Simulation summary

With ωB97X-D3(BJ), we obtain for gaseous B(iPr)3⁺ (doublet, cation of: triisopropylborane) a shortest central atom–ligand distance d(B–C) of 1.539 angstrom, a center-to-ligand d_max(B–C) of 1.832 angstrom, a minimum bond angle θ(C–B–C) of 110 degrees and a largest angle subtended at B by two C atoms of 136 degrees.